Calculated properties

barium ruthenium boride BaRu2B2 (I4/mmm) by phonons alone in PBEsol, at 300 K -> electron λ_mfp(300 K) 3.6 nm
sodium lithium tungsten oxide Na4Li2W3O12 (C2/c) by DFT (r2SCAN) -> formation energy -2.32 eV atom⁻¹
CaAc3P2Te2 (R-3m) by DFT (PBEsol) -> Allen–Dynes logarithmic average frequency 14.3 meV, product λ⟨ω²⟩ of EPC constant and mean square phonon frequency 47 meV²
LaNi2Al3 intermetallic (Cmcm) by DFT (r2SCAN) -> ρ 5.54 g cm⁻³, signed distance to the hull of all other phases (positive above) -22 meV/atom, cohesive energy 4.66 eV atom⁻¹, Fermi-level density of states 0.42 per eV per atom